[Hf(H3SiO4)2(OH)2(H2O)2] species in an aqueous medium, octahedral, singlet, ligand bound by 2 O, protonated at O ×6; ligand, in any protonation state: silicate by ωB97M-V/SMD//B3LYP-D4 with no outer waters → IAO-derived charge on the hafnium atom 1.72 e, IAO ligand charge q(H3SiO4), mean per ligand -0.59 e, mean q_IAO per H₂O ligand 0.20 e, mean IAO fragment charge per hydroxido ligand -0.46 e, highest IAO charge on any H atom 0.443 e
[Hf(H3SiO4)(OH)(H2O)5]²⁺ complex in water, distorted pentagonal bipyramidal, singlet, ligand bound by 1 O, protonated at O ×3; ligand, in any protonation state: silicate by ωB97M-V/SMD//B3LYP-D4 with no outer waters → IAO-derived charge on the hafnium atom 1.80 e, IAO-derived net charge of bound H3SiO4 -0.43 e, mean q_IAO per H₂O ligand 0.21 e, net charge of the coordinated OH group in the intrinsic atomic orbital basis -0.41 e, highest IAO charge on any H atom 0.450 e